DFT results

## 4H-SiC, Cl_C–F_i, 4H polytype, charge -1, spin 1/2, on the hexagonal site of C, about C1 symmetry, nucleus: Si with 4 C at 1.88 to 1.90 Å and 1 Si at 2.64 Å, 2.64 Å from the atom with the most spin
DD-PBE0 on HSE06 geometries results
remark: rough, as it's sensitive to the k-mesh; the isotropic part lacks core polarization
²⁹Si Fermi contact term: -0.50 MHz
b(²⁹Si) (A∥ = a + 2b): -1.49 MHz

## wet-etch reaction in which aqueous F⁻ breaks the Si-Si bond of silicon modeled as a SiH2(SiH3)-SiH3 cluster, no extra explicit H2O, [etchant] = 1 M, associative mechanism
ωB97M-V/SMD//B3LYP-D4 results
remark: this method missed its lab check; with so few waters the separated reactants lie too high, so the etchant seems too reactive
electronic energy of INT (adduct) relative to infinitely separated reactants: -51.2 kJ/mol
electronic energy of the post-reaction complex with respect to the separated reactants: -7.2 kJ/mol

## interstitial Cl in amorphous Ga-Zn oxide (Ga:Zn = 2:1), mean over sites
DFT (r2SCAN) results
remark: a learned potential made the glass; not checked against measurements; a lower hop is often missed; one hop doesn't show how mobile it is
minimum Cl jump barrier, charge state -1: 1.27 eV

## RhAl (Pm-3m), Mg on Al's site, rich limits set by the pure elements or spontaneous vacancies, ignoring other compounds
optB86b-vdW on r2SCAN geometries results
remark: not checked against measurements
heat of solution of bulk magnesium at the Rh-rich limit: -1.55 eV
heat of solution of bulk magnesium at the Al-rich limit: 0.18 eV

## CH3CH2OH on (CH3)3CN/Mo(110) at a precoverage of 2.9 (CH3)3CN/nm², slab cell with a surface area of 1.75 nm²
RPBE//rev-vdW-DF2 results
remark: the same calculation in rev-vdW-DF2 missed its lab check on clean surfaces
adsorption energy (negative values indicate binding): 0.56 eV

## interstitial C near the interface of Al2O3 on 4H-SiC(0001), 2.8 Å into the amorphous Al2O3 from interface 1, the Si face, (0001), of 4H-SiC against Al2O3, bonded to 1 Al + 2 O at charge +2, bonded to 2 Al + 1 H + 1 O at charge -2
hybrid DFT (HSE06) results
remark: one site in one model; a metastable level; its depth differs with its charge; this method missed its lab check; includes rebonding
vertical transition level for charge +2 to +1 above the VBM of 4H-SiC: 2.76 eV
Franck-Condon relaxation energy in charge state +1 after the vertical transition from +2: 1.65 eV
configuration coordinate displacement ΔQ for the +2/+1 transition: 3.9 amu^½ Å

## Ru1 Ti1 (Pm-3m, no. 221), Sn_Ru, chemical-potential range limited by precipitation of the pure elements or by vacancies forming spontaneously, without other compounds as competing phases
optB86b-vdW on r2SCAN geometries results
remark: not checked against measurements
heat of solution of bulk tin at the Ru-rich limit: 1.98 eV
heat of solution of bulk tin at the Ti-rich limit: 0.45 eV

## orthorhombic SrBi2Ta2O9 (Cmc21, no. 36), Ba_Ta
r2SCAN with HSE06 band edges results
highest stable charge q: 1 e
minimum stable charge state: -3 e

## hydroxylated anatase TiO2(001), with 4.7 terminal OH per nm², Ti atom (in F3Ti; bonded to 3 F, and to 2 O of the surface) of the adsorbed product of the step O-H* + TiF4 → O-TiF3* + HF, coverage 0.78 per nm²
PBEsol ΔSCF on r2SCAN+rVV10 geometries results
remark: its lab check passed, but had no case like this; the real surface's full reconstruction is left out; the product may have lower forms; less sure, as electrons probably drifted into a level that the hole pulls down; less sure for a transition metal in a compound
XPS chemical shift of Ti 2p3/2 from the substrate component: 0.64 eV

## an N vacancy with added O near the interface of SiO2 on Si3N4, 1.8 Å into the amorphous Si3N4 from interface 1
hybrid DFT (HSE06) results
remark: one site in one model; the defect moves or rebonds away from this site; not checked against measurements
Eb(O) at constant q = +1 (vs. free O atom, Eb > 0 means bound): 7.66 eV
Eb(O) at constant q = 0 (vs. free O atom, Eb > 0 means bound): 7.55 eV
binding energy Eb referenced to an isolated O atom, positive for a bound state, for the Fermi level at the valence band maximum of amorphous Si3N4: 7.66 eV
dissociation energy for release of a free O atom, EF at midgap of a-Si3N4: 7.66 eV

## one additional C atom incorporated in an amorphous Ti35Si22N43 matrix, one cell, highest-energy saddle of the lowest-barrier percolating path, nearby atoms: Si 1.77 Å, Ti 1.94 Å, Ti 1.98 Å, ZPE omitted
PBEsol on rescaled r2SCAN geometries results
remark: not checked against measurements; a most stable site has a host atom moved to another place, and a lower one may have been missed; for H in metallic glasses such barriers are mostly above the measured ones; a learned potential made the glass
diffusion barrier: 3.29 eV

## rupture of the Si-N bond of Si(NHSiH3)(NH2)2-NHSiH3 (cluster model of silicon nitride) in aqueous solution by the anion HO2⁻ with its O-O bond kept, 3 extra explicit H2O, [etchant] = 1 M, associative pathway
ωB97M-V/SMD//B3LYP-D4 results
remark: this method missed its lab check; in ωB97M-V/SMD it lies below a neighboring minimum, so is no barrier from that side
first transition-state free energy referenced to the reactants at infinite separation (silicon–oxygen bond formation, 25 °C): 38.9 kJ/mol